[r²SCAN+D3(BJ)] SbAlO3 [R3m, #160]: enthalpy of formation = -2.28 eV atom⁻¹
[HSE] CaNiOS [Cmc2_1, #36] (remark: doubtful: it relaxed to a cell whose proportions differ from the given one's by over 8%): enthalpy of formation = -1.49 eV atom⁻¹
[GGA-PBEsol] NbTiMn4 [F-43m, #216]: enthalpy of formation = -0.25 eV atom⁻¹
[PET-OMat-S (machine-learned potential)] HfNi6Sb [P4/mmm]: enthalpy of formation = -0.33 eV atom⁻¹
[r²SCAN+rVV10] La2O [P6_3mc, #186]: enthalpy of formation = -1.90 eV atom⁻¹
[SevenNet-l3i5 (machine-learned potential)] Hf2RuN3 [I4/mmm, #139]: enthalpy of formation = -1.07 eV atom⁻¹
[SevenNet-0 (machine-learned potential)] AgCuSn [P-6m2, #187]: enthalpy of formation = 0.10 eV atom⁻¹
[PET-OMat-S (machine-learned potential)] CaZn3Ge [P4mm]: enthalpy of formation = -0.29 eV atom⁻¹
[DFT-LDA] ordered LaZnAs0.75P0.25 [Imm2, #44] (remark: doubtful: it includes the strain energy of another functional's geometry): enthalpy of formation = -0.87 eV atom⁻¹
[GGA-PBEsol] NaAg3TiS4 [P-43m, #215]: enthalpy of formation = -0.73 eV atom⁻¹
[MACE-MPA-0 (machine-learned potential)] SrPb5Te6 [C2/m]: enthalpy of formation = -0.65 eV atom⁻¹
[optB86b-vdW] ordered In0.8Ga0.2P0.6As0.4 [R3m, #160] (remark: doubtful: it includes the strain energy of another functional's geometry): enthalpy of formation = -0.19 eV atom⁻¹